Calculated properties

Crystal  Case  Theory  Remark  Result
amorphous HfO$_{2}$ surface with OH at an areal density of 6.7 nm⁻²  C atom (bonded to H and 2 C; one of 4 alike) of intact adsorbed benzotriazole, adsorbed at an areal density of 0.84/nm²  PBEsol ΔSCF on r2SCAN+rVV10 geometries  not checked against measurements; one small patch, and a learned potential made the glass  core-level C 1s binding-energy shift (relative to C bonded to H and 2 C in gaseous benzotriazole, a mean over 4 such atoms) -0.87 eV
(0001)-oriented β-Si$_{3}$N$_{4}$ with surface concentrations of 6.0 × 10¹⁴ OH/cm² and 6.0 × 10¹⁴ NH/cm²  C atom (in C12H33HfN4; bonded to 3 H and N; C-N 1.48 Å) of reacted Hf(NEtMe)4 (turned into C12H33HfN4 (with H from the slab, on O)), adsorbed at an areal density of 0.67/nm²  PBEsol ΔSCF on r2SCAN+rVV10 geometries  not checked against measurements; the surface is metastable, as it has a lower form; other products may be lower  C 1s CLS referenced to C bonded to 3 H and N in free Hf(NMeEt)4, average of 4 like atoms 0.82 eV
SiO$_{2}$ layer on the 4H-SiC(11-20) surface  C atom (bonded to 3 Si at 1.78 to 1.81 Å; 2.0 Å from the defect's centre; 5.4 Å into the 4H-SiC from the interface) at a Si vacancy (charge -2; spin moment 2 μB; 3.8 Å into the 4H-SiC from the interface) in a stack  r2SCAN ΔSCF on HSE06 geometries  atoms' shifts narrowly missed their lab check; one small model of the interface; the mean of any spin-split line  ΔBE(C 1s) vs. the interior average of defect-free 4H-SiC -2.54 eV
(0001) face of ruthenium with 25% of its hcp hollows filled by oxygen in a 2×2 superstructure  C atom (bonded to H, 2 C and Hf; one of 8 alike) of intact adsorbed Hf(MeCp)2Me(OMe), adsorbed at an areal density of 0.57/nm²  PBEsol ΔSCF on r2SCAN+rVV10 geometries  not checked against measurements; at best metastable, as a reacted form is lower  core-level C 1s binding-energy shift (relative to C bonded to H, 2 C and Hf in gaseous Hf(MeCp)2Me(OMe), a mean over 8 such atoms, after adding the adsorbate-free surface's work function) -0.08 eV
Si(100)-(2×1) with the dangling bond of every dimer atom saturated by one Cl  C atom (in C4H11O3P; bonded to 2 H and 2 C; C-C 1.53 Å) of reacted BuPO3H2 (bonded to the surface, from which Cl came loose), adsorbed at an areal density of 0.42/nm²  HSE06 ΔSCF on r2SCAN+rVV10 geometries  not checked against measurements; other products may be lower  core-level C 1s binding-energy shift (relative to C bonded to 2 H and 2 C in gaseous BuPO3H2, 1.52 and 1.53 Å from its heavy neighbours) -0.09 eV
bare Cu(111)  C atom (bonded to 3 H and C; one of 4 alike) of intact adsorbed Zr(NEtMe)4, coverage 0.67 per nm²  r2SCAN ΔSCF on r2SCAN+rVV10 geometries  not checked against measurements; the hole is probably overscreened in this small cell; a charge-transfer final state, so the main line may lie higher  core-level C 1s binding-energy shift (relative to C bonded to 3 H and C in gaseous Zr(NEtMe)4, after adding the adsorbate-free surface's work function) 0.47 eV; final-state (screening) part of the C 1s shift (relative to C bonded to 3 H and C in gaseous Zr(NEtMe)4, after adding the adsorbate-free surface's work function) -0.89 eV
uncovered (0001) face of cobalt  C atom (bonded to H and 2 N; C-N 1.33 to 1.35 Å) of intact adsorbed 1,2,4-triazole, adsorbed at an areal density of 1.19/nm²  r2SCAN ΔSCF on r2SCAN+rVV10 geometries  not checked against measurements  core-level C 1s binding-energy shift (relative to C bonded to H and 2 N in gaseous triazole, 1.32 and 1.36 Å from its heavy neighbours, after adding the adsorbate-free surface's work function) -1.26 eV; initial-state part of the C 1s shift (relative to C bonded to H and 2 N in gaseous triazole, 1.32 and 1.36 Å from its heavy neighbours, after adding the adsorbate-free surface's work function) 1.64 eV; final-state (screening) part of the C 1s shift (relative to C bonded to H and 2 N in gaseous triazole, 1.32 and 1.36 Å from its heavy neighbours, after adding the adsorbate-free surface's work function) -2.90 eV
chlorinated α-Al$_{2}$O$_{3}$(0001) surface holding 5.1 bridging OH and 5.1 terminal Cl per nm²  C atom (in C9H24HfN3; bonded to 2 H, N and C; one of 3 alike) of the adsorbed product of the step O-H* + Hf(NEtMe)4 → O-Hf(NEtMe)3* + HNEtMe, adsorbed at an areal density of 0.73/nm²  r2SCAN ΔSCF on r2SCAN+rVV10 geometries  not checked against measurements; the product may have lower forms  ΔBE(C 1s) vs. gas-phase TEMAHf (reference C bonded to 2 H, N and C) 1.48 eV; initial-state contribution to the C 1s core-level shift relative to C bonded to 2 H, N and C in gaseous Hf(NEtMe)4 2.33 eV; final-state (screening) contribution to the C 1s core-level shift relative to C bonded to 2 H, N and C in gaseous Hf(NEtMe)4 -0.85 eV